AsGa2Al2N5 in R3m, no. 160 by SevenNet-l3i5 (machine-learned potential) -> formation energy from the elements -0.59 eV atom⁻¹